Simulation summary

formula; space group; functional; result
Rh(O2)F4; P-1; r2SCAN+rVV10; VB1–VB2 splitting in the spin channel of the VBM 0.03 eV
LiMnAs; P4/nmm; r2SCAN; VB1–VB2 splitting in the spin channel of the VBM 0.00 eV
RbFeAs2O7; P-1; r2SCAN+U; VB1–VB2 splitting in the spin channel of the VBM 0.00 eV
Cs2IrF6; P-3m1; r2SCAN; VB1–VB2 splitting in the spin channel of the VBM 0.00 eV
RbMnSnBr₅; C2/c; r2SCAN+U+rVV10; VB1–VB2 splitting in the spin channel of the VBM 0.48 eV
KTl₂UBr₆; R3; r2SCAN+U; "VB1–VB2 splitting in the spin channel of the VBM 0.00 eV; energy separation between the spin-up and spin-down valence-band maxima 1.96 eV"
SrPdF₅; C2/c; r2SCAN; VB1–VB2 splitting in the spin channel of the VBM 0.92 eV
NaPb₂PuBr₈; P1̄; r2SCAN+rVV10; "VB1–VB2 splitting in the spin channel of the VBM 0.15 eV; energy separation between the spin-up and spin-down valence-band maxima 0.96 eV"
HgRuBr₂F₄; C2/m; r2SCAN+rVV10; VB1–VB2 splitting in the spin channel of the VBM 0.61 eV
MnAlW₂O₈; Pc; r2SCAN+U; VB1–VB2 splitting in the spin channel of the VBM 0.00 eV
MnWO4; P21/c; r2SCAN+U; VB1–VB2 splitting in the spin channel of the VBM 0.00 eV
Zn₃CoO₄; Pmn2₁; r2SCAN+U; VB1–VB2 splitting in the spin channel of the VBM 0.00 eV